formula; system; theory; remark; result
amorphous In-Ga-Zn oxide (In:Ga:Zn = 3:1:1); In atom (bonded to 6 O at 2.09 to 2.40 Å), defect-free, quenched sample 6; DFT-r2SCAN; "such values missed their lab check, which had only other elements; a learned potential made the glass"; "quadrupole coupling C_Q of ¹¹⁵In -162 MHz; field-gradient asymmetry η 0.82"
In₂O₃ (amorphous); "In atom (bonded to 5 O; to 6 O without the defect; 2.52 Å from the defect) at an O vacancy (charge +2; the missing O was bonded to 3 In; nearest metals In at 2.1 Å, In at 2.2 Å, In at 2.5 Å, In at 3.4 Å and In at 3.8 Å)"; HSE06 on r2SCAN geometries; "such values missed their lab check, which had only other elements; a learned potential made the glass"; quadrupole coupling C_Q of ¹¹⁵In 293 MHz
amorphous InGaO_x (In/Ga = 1/1); "In atom (bonded to 5 O and 1 H; to 6 O without the defect; 2.14 Å from the defect) at an O vacancy holding one H (charge -1; as H on metal; the missing O was bonded to 3 In and 1 Ga; nearest metals Ga at 1.5 Å, In at 2.4 Å, In at 2.4 Å, In at 2.5 Å and Ga at 3.6 Å)"; LAK on r2SCAN geometries; "such values missed their lab check, which had only other elements; a learned potential made the glass; it may ionize in a larger cell; metals trap two of the electrons, and in HSE06 such forms are almost never as stable as charge +1"; quadrupole coupling C_Q of ¹¹⁵In -460 MHz
amorphous InGaO_x (In/Ga = 3/1); "In atom (bonded to 6 O; 2.76 Å from the defect) at an O vacancy (charge +2; the missing O was bonded to 4 In; nearest metals In at 2.5 Å, In at 2.6 Å, In at 2.7 Å, In at 2.8 Å and Ga at 2.9 Å)"; LAK on r2SCAN geometries; "such values missed their lab check, which had only other elements; a learned potential made the glass; the sign means little, as η is near 1"; quadrupole coupling C_Q of ¹¹⁵In 267 MHz
amorphous InZnO_x (In/Zn = 5/1); In atom (bonded to 6 O at 2.09 to 2.35 Å), defect-free, quenched sample 7; HSE06 on r2SCAN geometries; "such values missed their lab check, which had only other elements; a learned potential made the glass"; quadrupole coupling C_Q of ¹¹⁵In -176 MHz
amorphous InZnO_x (In/Zn = 2/1); "In atom (bonded to 6 O; 2.80 Å from the defect) at an O vacancy with one H 2.5 Å away (charge -1; as H on metal; the missing O was bonded to 4 In; the metals nearest to the vacant site are In at 1.6 Å, In at 1.9 Å, In at 2.4 Å, In at 2.6 Å and Zn at 3.6 Å)"; HSE06 on r2SCAN geometries; "such values missed their lab check, which had only other elements; a learned potential made the glass; it may ionize in a larger cell; metals trap two of the electrons, and in HSE06 such forms are almost never as stable as charge +1"; quadrupole coupling C_Q of ¹¹⁵In -171 MHz
amorphous InGaO_x (In/Ga = 1/2); In atom (bonded to 6 O at 2.11 to 2.29 Å) (the lower in coupling of 2 such), defect-free, quenched sample 5; DFT-r2SCAN; "such values missed their lab check, which had only other elements; a learned potential made the glass"; "quadrupole coupling C_Q of ¹¹⁵In -133 MHz; field-gradient asymmetry η 0.47"
amorphous InGaO_x (In/Ga = 2/1); "In atom (bonded to 6 O; 2.47 Å from the defect) at an O vacancy (charge 0; the missing O was bonded to 4 In; nearest metals In at 1.8 Å, In at 1.9 Å, In at 2.4 Å, In at 2.5 Å and Ga at 3.5 Å)"; LAK on r2SCAN geometries; "such values missed their lab check, which had only other elements; a learned potential made the glass"; quadrupole coupling C_Q of ¹¹⁵In 255 MHz
amorphous multicomponent oxide with In, Ga and Zn cations in a mole ratio of 10:1:1; "In atom (bonded to 6 O; 3.05 Å from the defect) at interstitial H (charge -1; as a hydroxyl; nearest metals In at 2.7 Å, In at 2.8 Å, In at 2.8 Å, In at 3.0 Å and In at 3.0 Å)"; HSE06 on r2SCAN geometries; "such values missed their lab check, which had only other elements; a learned potential made the glass; metals trap two of the electrons, and in HSE06 such forms are almost never as stable as charge +1; includes a lasting rearrangement of the glass"; quadrupole coupling C_Q of ¹¹⁵In -315 MHz
amorphous multicomponent oxide with In, Ga and Zn cations in a mole ratio of 4:1:1; "In atom (bonded to 5 O; to 6 O without the defect; 2.27 Å from the defect) at an O vacancy (charge 0; the missing O was bonded to 4 In; nearest metals In at 1.9 Å, In at 2.2 Å, In at 2.3 Å, In at 2.7 Å and In at 3.9 Å)"; DFT-r2SCAN; "such values missed their lab check, which had only other elements; a learned potential made the glass"; "quadrupole coupling C_Q of ¹¹⁵In 338 MHz; field-gradient asymmetry η 0.28"